First-principles data

## rhombohedral Bi (R-3m), -1.5% uniaxial strain along [1-100]
r2SCAN results
calculated energy band gap: 0.00 eV
lab value: unstrained Bi (R-3m): smallest direct gap = 0.01 eV (semimetal, gap at L point, approximate)

## Cd2SeSO8 (#38), lattice fixed to that of Cu2SeSO8
PBEsol+U results
calculated energy band gap: 2.58 eV